{"formula": "sulvanite Cu₃NbS₄", "sg": "P4̄3m", "xc": "DFT (r2SCAN)", "isochoric specific heat at 298 K [J/(g K)]": 0.436}
{"formula": "MgSb₂Se₄", "sg": "C2/m", "case": "positive charge carriers (holes)", "xc": "r²SCAN with spin–orbit coupling", "remark": "The undoped crystal's own electrons and holes change the coefficient by 10 μV/K or more up to 10¹⁸ per cm³ at 900 K, and the second set's often at heavier doping and lower temperature too. Those values hang on the gap, and on giving electrons and holes the same relaxation time. r2SCAN usually makes a gap too narrow. HSE06 gives these bands a gap of 1.21 eV", "highest power factor over relaxation time (with a coefficient of at least 100 microvolt per K, 300 K) [×10¹⁰ W/(m K² s)]": 5.0, "highest power factor over relaxation time (with a coefficient of at least 100 microvolt per K, 600 K) [×10¹⁰ W/(m K² s)]": 16}
{"formula": "calcite CaCO₃", "sg": "R3̄c", "xc": "DFT (r2SCAN)", "rms displacement at 298 K (Ca, c) [Å]": 0.095, "rms displacement at 298 K (Ca, perpendicular to c) [Å]": 0.098, "rms displacement at 298 K (C, c) [Å]": 0.102, "rms displacement at 298 K (C, perpendicular to c) [Å]": 0.089, "rms displacement at 298 K (O, c) [Å]": 0.138, "rms displacement at 298 K (O, perpendicular to c) [Å]": 0.116}
{"formula": "α2-Ti₃Ga", "xc": "DFT (r2SCAN)", "electron phonon coupling lambda": 0.27, "three lowest branches share of lambda [%]": 17, "superconducting temperature [K]": 0.00, "superconducting temperature anisotropic [K]": 0.00, "Sommerfeld coefficient with phonon enhancement [mJ/(K² mol of formula units)]": 6.5, "states of both spins at Fermi level [per eV per atom]": 0.54}